Within r2SCAN, CoNi2Sn (P4/mmm) is found to have a density of states within about 0.2 eV of the Fermi level of 0.526 states/eV per atom, a mean Fermi velocity of 2.541 10⁵ m/s, a spin polarisation near the Fermi level of -46.49 % and a largest spin moment on one atom of 1.113 μB. A nanosheet of As2Se3 was studied in MACE-MPA-0 (machine-learned potential), where its lowest optical phonon at the zone centre (negative if imaginary) equals 35.50 cm⁻¹. Within rev-vdW-DF2, ScTaO4 (P2_1) (+4.5% shear strain between [100] and [010]) (remark: doubtful) is found to have a hole mass (harmonic mean over directions) of 2.887 m_e. MnCo2Fe9 (P4/mmm) was studied in HSE06 (remark: doubtful: the cell isn't fully relaxed), where its calculated band gap equals 0.00 eV. Within HSE06, Ca2MgCu2 (Immm) is found to have an elastic Debye temperature of 265.4 K. Within PBEsol, Cu2GaAlO4 (P-3m1) (+0.8% biaxial strain in the (0001) plane) (remark: doubtful) is found to have a mean in-plane stress, positive in tension of 2.162 GPa. Ru2N (I41/amd) was studied in rMS-RPBEl, where its density of states within about 0.2 eV of the Fermi level equals 1.165 states/eV per atom. BaRhRuSn2 (P4/nmm) was studied in r2SCAN (remark: doubtful), where its refractive index at 589 nm equals 2.144. BaSeCl (C2/m) (on the lattice of BaSCl) was studied in r2SCAN, where its mean electron effective mass equals 1.11 m_e. zircon-type HfSiO4 (-1% biaxial strain in the (001) plane) was studied in r2SCAN, where its energy relative to the unstrained cell equals 3.232 meV/atom and its mean in-plane stress, positive in tension equals -4.574 GPa. Within HSE12s, SrFeCr2O8 (P-3m1) (+2% uniaxial strain along [11-20], other dimensions held) is found to have a calculated band gap of 0.00 eV. Within SCAN, ordered Ta0.5Nb0.5C (P2/m) (P4/mmm order) is found to have a density of states within about 0.4 eV of the Fermi level of 0.329 states/eV per atom. BaFe2Si (P6_3/mmc) was studied in MACE-MPA-0 (machine-learned potential) (remark: without LO-TO splitting), where its highest zone-center phonon frequency equals 335 cm-1. Within PBEsol, HfNi4Li (F-43m) is found to have a lowest optical phonon at the zone centre (negative if imaginary) of 121.1 cm⁻¹. Within r2SCAN, Zr3NiO (Cmcm) (+1.5% biaxial strain in the (010) plane) is found to have a calculated band gap of 0.00 eV. C2H8ClNOGe (P-1) (on the lattice of C2H8ClNOSi) was studied in evGW0@PBEsol, where its calculated band gap equals 6.93 eV.